A vacancy of Ge in zinc-blende SiGe (F-43m) (an ordered alloy, charge -1, spin 1/2, about Cs symmetry, nucleus: Ge with 4 Si at 2.40 to 2.47 Å, 5.62 Å from the atom with the most spin) was studied in PBEsol on HSE06 geometries (remark: a lower, rearranged state exists; the state is in doubt; the ground state is unsure; the isotropic part lacks core polarization), where its isotropic hyperfine coupling A_iso of the ⁷³Ge nucleus equals -20.2 MHz and its b(⁷³Ge) (hyperfine tensor with A∥ = a + 2b) equals -2.47 MHz.